InAg2Bi (space group Pm), at 8 GPa / PBEsol / min. optical phonon freq. at Γ (imag. as negative) 59.34 cm-1
Cu₄Si (space group #87) / MACE-MPA-0 (machine-learned potential) / cell volume per atom 12 Å³ per atom